the Ba₄SbBr₅ (110) surface (space group C2/m, #12) (film thickness 4.7 Å) was studied in DFT-r2SCAN, where its EA equals 2.6 eV.
Within DFT-r2SCAN, the (112̄0) facet of strontium copper phosphide (SrCuP) (space group P6̄m2, #187) (film thickness 6.1 Å) is found to have an EA of 3.0 eV.